First-principles data

Compound; Symmetry; Case; Method; Remark; Result
TiMn3P4O16; Pm, no. 6; -; PBE+U; -; largest on-site spin moment 4.600 Bohr magnetons
rhombohedral BaTiO3; R3m; -1.6% biaxial strain in the (0001) plane; rigid-ion Morse (force field); doubtful; "E(ε) − E(0) 8.130 meV/atom; average in-plane normal stress (+ tensile, − compressive) -6.525 GPa"
intermetallic Co3NiCu4; C2, no. 5; -; MACE-MPA-0 (machine-learned potential); -; lowest optical phonon frequency at Γ (imaginary shown as negative) 112.5 1/cm
palladium platinum silicide (PdPt3Si4); Amm2, no. 38; -; PBEsol; -; DOS near EF (about ±0.2 eV) 0.142 states/eV per atom